First-principles data

a free-standing (110) film of 4 cation layers cut from polar orthorhombic (Pca21) Hf0.5Zr0.5O2 (polar axis c, Hf and Zr in alternate planes, bare) was studied in r2SCAN+rVV10 (remark: not checked against measurements), where its mean bond length in cation layer 1 (counted from the surface, mean of both faces) equals 2.068 Å and its mean bond length in cation layer 2 (counted from the surface, mean of both faces) equals 2.127 Å. Within r2SCAN+rVV10, an isolated slab with 5 metal-atom layers built from bulk P21/c ZrO2 in the (-111) orientation (uncapped, biaxial strain: +3%) (remark: not checked against measurements) is found to have a mean bond length in cation layer 1 (counted from the surface, mean of both faces) of 2.138 Å, a mean bond length in cation layer 2 (counted from the surface, mean of both faces) of 2.157 Å and a mean bond length in cation layer 3 (counted from the surface, mean of both faces) of 2.155 Å. a Pca2_1 HfO2 (111) slab in vacuum (3 cation layers) (polar axis along c, 4 H2O adsorbed on each surface and 1 H⁺ transferred from the positive to the negative surface per 45 Å² cell) was studied in r2SCAN+rVV10 (remark: not checked against measurements), where its mean bond length in cation layer 1 (counted from the polarization's positive face) equals 2.137 Å, its mean bond length in cation layer 2 (counted from the polarization's positive face) equals 2.129 Å and its mean bond length in cation layer 3 (counted from the polarization's positive face) equals 2.130 Å.